compound	space group	case	method	remark	result
reaction Ti(N(CH3)2)3(Cp)* → Ti(cyclo[CCHCHCHCH])(N(CH3)2)3* + H* on Si-terminated C54-TiSi2(111) precovered with 17.6 Ti per nm²	-	A = 1.82 nm²	RPBE//rev-vdW-DF2	the program warned about an electronic state; the clean surface was searched harder than the layer; it binds differently on the clean surface	transition-state energy relative to that on the clean surface, both referenced to the gas phase -2.65 eV
amorphous indium zinc oxide with an atomic In:Zn ratio of 1:1	-	O atom (of those within 4 Å) whose 1s level changes most at an O vacancy (charge +2)	LAK on r2SCAN geometries	such values missed their lab check; a learned potential made the glass; some sites aren't minima in HSE06; some sites include a lasting rearrangement of the glass	32-site mean of the magnitude of C_Q = eQV_zz/h for O-17 2.97 MHz; minimum magnitude of the ¹⁷O quadrupolar coupling constant C_Q over 32 sites 1.36 MHz; largest absolute ¹⁷O quadrupole coupling constant C_Q among 32 sites 6.51 MHz; 1σ variation over 32 sites in the unsigned ¹⁷O NMR quadrupolar coupling C_Q 1.23 MHz; mean absolute nuclear quadrupole coupling constant C_Q of oxygen-17 across the 9 sites bonded to 2 indium and 2 zinc neighbours 2.51 MHz; site-averaged ¹⁷O quadrupolar coupling magnitude abs(C_Q) over 4 sites bonded to 3 In 5.07 MHz
clean NiAl(110)	-	etch step CHF3(g) → CHF (on 1 Ni) + 2 F (each on 1 Al) (CHF3 breaking its C-F bond), cell area 0.92 nm²	transition-state theory on rev-vdW-DF2//r2SCAN+rVV10	not checked against measurements; its electronic state is in doubt	base-10 logarithm of the forward rate per unoccupied site in s⁻¹, from the gas at 1 Torr, 25 °C -10.4; base-10 logarithm of the forward rate per unoccupied site in s⁻¹, from the gas at 1 Torr, 250 °C -4.2; base-10 logarithm of the forward rate per unoccupied site in s⁻¹, from the gas at 1 Torr, 600 °C -0.7; log10 k (k in s⁻¹) at 25 °C, starting from the adsorbed state -2.4; log10 k (k in s⁻¹) at 250 °C, starting from the adsorbed state 4.4
amorphous HfO₂ film on a monolayer of WS₂	-	Hf atom (bonded to 5 O at 1.92 to 2.19 Å; 2.5 Å from the defect's centre; 6.7 Å into the amorphous HfO2 from the interface) at an O vacancy (charge +2; 5.2 Å into the amorphous HfO2 from the interface) in a stack	PBEsol ΔSCF on HSE06+D3(BJ) geometries	atoms' shifts narrowly missed their lab check; one small model of the interface; includes a wider rearrangement of the stack; the frozen core made Hf's shifts 21% too large in test molecules	E_B(Hf 4f, with defect) − E_B(Hf 4f, same atom without defect) 0.61 eV; initial-state contribution to the Hf 4f core-level shift relative to the same atom without the defect 0.63 eV; Hf 4f ΔBE, final-state part (with defect minus without, same atom) -0.02 eV
Ta diffusion along the (21-31) twin boundary in hcp Ru	-	-	r²SCAN	this method missed its lab check	Q along [1̄21̄3̄] (formation + migration) 3.30 eV; activation energy including any defect formation (in the plane, perpendicular to [-12-1-3]) 3.30 eV
bare θ-TaN(0001), ending in Ta	-	surface Ta atom (bonded to 3 N, and to N and Si of the adsorbate; 0.1 Å above the adsorbate-free surface's top heavy atom) beside reacted SiMe2(NMe2)2 (split into C4H12NSi (on Ta) and C2H6N (on Ta)), coverage = 1.12/nm2	r2SCAN+rVV10	the surface is metastable, as it has a lower form; other products may be lower	shortest Ta-N bond distance 2.26 Å; longest Ta–N bond length 2.30 Å; surface–adsorbate Ta–N bond length 2.29 Å; surface–adsorbate Ta–Si bond length 2.74 Å
H-terminated In₀.₅Ga₀.₅P(001)-(2×2)	-	band of the symmetric C-H stretch of CH3 bonded to Zn (one mode per cell) at the reacting site after the step Zn(CH3)2(g) + H* → ZnCH3* + CH4(g) (at a surface P atom; with one H on each dimer), simulation cell of 1.3 nm²	r2SCAN+rVV10	the product may have lower forms	harmonic normal-mode frequency 3018 1/cm; anharmonic vibrational frequency in the Morse approximation 2890 1/cm; ν̃_harm with H replaced by ²H 2163 1/cm
HI/MoSi₂(110) (tetragonal phase, Mo/Si-terminated)	-	-	rev-vdW-DF2	-	ZPE change on adsorption 0.03 eV; q_Bader(ads) 0.02 e; Δφ on adsorption at 1.25 nm² per adsorbate -0.31 eV; highest harmonic vibrational frequency of the adsorbate 1947 1/cm
N vacancy near the interface of a Si₃N₄ layer on the polar faces of Al₀.₂₅Ga₀.₇₅N	-	depth 3.9 Å into Al₀.₂₅Ga₀.₇₅N from interface 1 (metal-face Al₀.₂₅Ga₀.₇₅N(0001)/Si₃N₄ interface), bonded to 4 Ga	TASK	one site in one model; a metastable level in HSE06; the same calculation in HSE06 missed its lab check	E(+3/+2) − E_V, with E_V of Al₀.₂₅Ga₀.₇₅N 0.19 eV; E(+2/+1) − E_V, with E_V of Al₀.₂₅Ga₀.₇₅N 0.02 eV
polar orthorhombic HfO₂	Pca2₁	Sc(Hf) defect, charge +1, spin 1, about C1 symmetry, nucleus: Hf with 7 O at 2.02 to 2.25 Å, 2.25 Å from the atom with the most spin	r2SCAN on HSE06 geometries	a lower, rearranged state exists; the electron may be partly the host's own	Voronoi spin population of the atom -0.012 electrons
gaseous ZnMe(iPr)	-	name: isopropyl(methyl)zinc	binary-encounter-Bethe (BEB) theory on G0W0 levels//ωB97X-D3(BJ)	not checked against measurements	total cross section for ionization by electron impact at 10 eV 0.212 Å²; total cross section for ionization by electron impact at 12 eV 0.689 Å²; total cross section for ionization by electron impact at 15 eV 2.30 Å²; total cross section for ionization by electron impact at 20 eV 5.70 Å²; total cross section for ionization by electron impact at 30 eV 10.6 Å²; total cross section for ionization by electron impact at 50 eV 14.6 Å²
amorphous gallium zinc oxide with an atomic Ga:Zn ratio of 1:1	-	O atom (bonded to 3 Ga; 3.40 Å from the defect) at interstitial H (charge +1; as a hydroxyl; nearest metals Ga at 2.4 Å, Ga at 2.5 Å, Zn at 2.8 Å, Zn at 2.8 Å and Ga at 3.0 Å)	r²SCAN	not checked against measurements; a learned potential made the glass; without the cell's charged background, about 0.2 eV higher per unit of positive charge; with the core hole its sign may differ	initial-state oxygen 1s core-electron binding energy minus its mean value in the film without defects 0.37 eV; initial-state ΔBE(O 1s) vs. the same atom without the defect 0.22 eV
amorphous InGaZnO4 with 6.9 OH per nm²	-	C atom (in C6H17HfN2O; bonded to 2 H, N and C; C-N 1.46 Å, C-C 1.53 Å) of the adsorbed product of the step O-Hf(NEtMe)3* + H2O → O-Hf(NEtMe)2(OH)* + HNEtMe (earlier: Hf(NEtMe)4 binds at O-H and loses NEtMe as HNEtMe), coverage 0.86 per nm²	r2SCAN on r2SCAN+rVV10 geometries	one small patch, and a learned potential made the glass; the surface is metastable, as it has a lower form; the product may have lower forms	Bader charge on C in the ground state 0.42 e; Bader charge on core-ionised C, counting the hole's positive charge -0.70 e; Bader electrons gained by the adsorbate upon core-hole creation (overestimates the charge transfer) 0.14
the sixth intermediate in the aqueous cleavage of the Si-N bond of Si(NHSiH3)(NH2)2-NH2 (a cluster model of silicon nitride) by HF with HCl	-	3 further explicit waters, etchant at 1 mol/L, its parts already together, associative path; at this point: adduct	ωB97M-V/SMD//B3LYP-D4	-	Si-N Wiberg bond order (bond to the leaving group) 0.44; IAO net charge q(Si) of the central atom 1.78 e; IAO charge on the leaving N -0.76 e
hydrogen grain boundary diffusion in fcc iridium at the Σ9 (221)[11̄0] symmetric tilt GB	-	-	r²SCAN	this method missed its lab check	Q along [11̄0] (formation + migration) 0.20 eV; Q along [114̄] (formation + migration) 0.94 eV; activation energy difference relative to bulk diffusion, along the easiest direction -0.11 eV; difference between grain-boundary and bulk activation energies plus segregation energy (lowest-barrier direction) -0.98 eV
hydroxylated bixbyite In2O3(111), with 3.4 bridging OH per nm²	-	reaction OH* + AcOH → OAc* + H2O (surface group's replacement), 1.78 nm² cell	ωB97M-V//r2SCAN+rVV10	not checked against measurements	reaction energy ΔE, separated reactants → separated products, at the most favorable site found -0.97 eV
H interfacial diffusion along the coincidence boundary between Cu(111) and 3C-SiC(111) terminated by Si	-	13:9 coincidence cell, rotation angle 13.9°, SiC strained by -1.4% and -1.4%	r²SCAN	this method missed its lab check; an idealized interface	Q along [1̄01] (formation + migration) 0.39 eV; Q along [12̄1] (formation + migration) 0.39 eV; activation energy difference relative to bulk diffusion, along the easiest direction 0.03 eV; difference between grain-boundary and bulk activation energies plus segregation energy (lowest-barrier direction) -0.12 eV
C	Fd-3m	Mo on C's site, charge +2, Mo relaxed off the site, no free-carrier scattering, 1e20 defects/cm³	HSE06 (partly with r2SCAN force constants) + T-matrix and Boltzmann transport	the same calculation in r2SCAN missed its lab check on dopants that give free carriers; from a small supercell, whose images affect the defect strongly	average phonon-defect scattering rate at 4 THz due to the mass difference only 3.1 ns⁻¹; average phonon-defect scattering rate at 6 THz due to the mass difference only 35 ns⁻¹; average phonon-defect scattering rate at 8 THz due to the mass difference only 540 ns⁻¹; average phonon-defect scattering rate at 12 THz due to the mass difference only 150 ns⁻¹; average phonon-defect scattering rate at 16 THz due to the mass difference only 67 ns⁻¹; average phonon-defect scattering rate at 24 THz due to the mass difference only 75 ns⁻¹
alpha-Al₂O₃	R3̄c	Na(Al) defect, total spin moment of 2 μB in the 0 charge state and 1 μB in the -1 charge state	r2SCAN + one-dimensional multiphonon theory with HSE06 coupling	less sure for a partly filled level; from an extrapolated curve; near or past the s-wave limit, so it only shows fast capture; such values missed their lab check badly, and real capture can be far faster	σ_p(T = 300 K) for direct multiphonon capture of a hole at a defect of charge -1 8.5e-14 cm²
AlF₃	-	primary Al recoil, α-AlF₃ structure, struck atom bonded to 6 F, 176-atom cell, T = 0 K, recoil along [1 -0.14 -0.86 -0.18] (four-index hexagonal axes), 22° off the nearest bond vector, passing 0.5 Å from the F atom 4.1 Å ahead, one 56.3 eV recoil run	RPBE on r2SCAN geometries	not checked against measurements	maximum potential energy along the trajectory relative to the perfect crystal 35.14 eV
a shorted capacitor of polar (Pca21) Hf0.5Zr0.5O2 (001) between Ti-ended TiN(111) electrodes	-	8 cation planes thick, ordered alloy, rock-salt TiN strained to fit the film, abrupt single-domain model, polarization counted from cubic fluorite, with 1/2 O removed and 1/2 F added for each outermost cation at its top interface, at the top electrode	LDA on r2SCAN+rVV10 geometries	the same calculation in r2SCAN+rVV10 missed its lab check; includes any change in the interface's bonding	n-type SBH difference between polarization states (away from minus toward the electrode) 0.11 eV
Si dangling bond backed by two Si and one Ge near the interface of the HfO₂/SiO₂ stack on Si₀.₅Ge₀.₅(001) strained to Si	-	0.5 Å into the Si0.5Ge0.5 from interface 1, the upper (001) face of Si0.5Ge0.5 against SiO2, total charge +1, reaction: Si-H → bare Si + H in a nearby bond	r2SCAN + transition-state theory with a kT/h prefactor	one path at one site in one model; the products have a lower arrangement; a carrier stays in the bands, so the reacting atoms have another charge; the same calculation in HSE06 missed its lab check	log10(k_rev/s⁻¹) with zero-point energy correction at 125 °C 6.0; log10(k_rev/s⁻¹) with zero-point energy correction at 400 °C 9.0
V_Ge near the interface of HfO₂-capped SiO₂ on Si₀.₇₅Ge₀.₂₅(001) strained to Si	-	in Si₀.₇₅Ge₀.₂₅, 1.7 Å off interface 4, lower face (001) of Si₀.₇₅Ge₀.₂₅ against SiO₂, bonded to 4 Si	r²SCAN	one site in one model; one charge is only metastable; includes a wider rearrangement of the stack; the defect moves or rebonds away from this site; the same calculation in HSE06 missed its lab check	E(0/-1) − E_V, with E_V of Si₀.₇₅Ge₀.₂₅ 0.95 eV
Si₄₀C₄₄H₆₀ model of a-SiC:H at 42 at% H	-	reaction Si-Si + CH3OH → Si-OCH3 + H-Si of one molecule with one Si-Si bond, at a 2.38 Å bond chosen as representative, where the Si under attack is bound to 3 C and 1 Si and the departing Si to 3 C and 1 Si, the latter's back bonds at 97°, 109° and 115° to the bond	rev-vdW-DF2 on r2SCAN+rVV10 geometries	barely checked against measurements; the glass is a bond-switching model; other bonds change too; probably about 0.2 eV too low, to judge by coupled cluster on molecules	relative TS energy ΔE_TS (w.r.t. the gas-phase reactant and guest-free glass) 2.49 eV; activation energy relative to the molecule's lowest-energy state next to the bond 3.14 eV
gaseous GeHMe2Cl	-	name: chlorodimethylgermane	binary-encounter-Bethe (BEB) theory on Hartree-Fock orbitals with an ωB97M-V threshold	this method missed its lab check	total electron ionization (EI) cross-section maximum 12.5 Å²
amorphous In-Ga-Zn oxide (In:Ga:Zn = 2:1:2)	-	Ga atom (bonded to 4 O; 3.96 Å from the defect) at an O vacancy (charge 0; the missing O was bonded to 2 In and 1 Zn; nearest metals In at 1.7 Å, In at 1.9 Å, Zn at 2.0 Å, Zn at 2.9 Å and Ga at 3.6 Å)	LAK on r2SCAN geometries	such values missed their lab check; a learned potential made the glass	C_Q(⁷¹Ga) -16.4 MHz
amorphous indium gallium oxide with an atomic In:Ga ratio of 1:5	-	O atom (bonded to 1 In and 2 Ga; 3.22 Å from the defect) at an O vacancy (charge +2; the missing O was bonded to 3 Ga; nearest metals Ga at 1.8 Å, Ga at 2.3 Å, Ga at 2.4 Å, Ga at 2.5 Å and In at 3.5 Å)	HSE06 on r2SCAN geometries	such values missed their lab check; a learned potential made the glass	C_Q(¹⁷O) 6.06 MHz
InSb (F-43m) with Ge on 3.12% of the Sb sites (4.5×10²⁰ cm⁻³)	-	periodic array of neutral dopants, at the undoped r2SCAN+rVV10 lattice, no spin-orbit coupling	TASK on r2SCAN geometries	not checked against measurements	depth of the Fermi level below the VBM (pristine host, same hole density, compensating jellium) 0.210 eV
HfC	Fm3̄m	interstitial Mo (Moᵢ) diffusion	r²SCAN	-	molybdenum Bader net charge in the minimum-energy state 0.94 e; m_Mo, lowest-energy state 0 μB; ΔV_rel (ground state) 27.8 Å³; shortest Mo-C distance in the lowest-energy state 1.98 Å; shortest Mo-Hf distance in the lowest-energy state 2.47 Å
bare Pt(111)	-	adsorbed atomic H, coverage 0.94 per nm²	r2SCAN on r2SCAN+rVV10 geometries	-	post-adsorption work function φ 5.76 eV
amorphous indium zinc oxide with an atomic In:Zn ratio of 2:1	-	O atom (bonded to 3 In and 1 Zn; 2.81 Å from the defect) at interstitial H (charge -1; as a hydroxyl; nearest metals Zn at 2.5 Å, In at 2.5 Å, Zn at 2.5 Å, In at 2.9 Å and Zn at 3.1 Å)	HSE06 on r2SCAN geometries	such values missed their lab check; a learned potential made the glass; it may ionize in a larger cell; metals trap two of the electrons, and in HSE06 such forms are almost never as stable as charge +1	C_Q(¹⁷O) 3.44 MHz
Mo	Im-3m	free-standing 4.91 nm thick (110) film, 22 atomic layers	PBEsol on rescaled r2SCAN geometries	-	N(E_F) 0.638 states/(eV atom)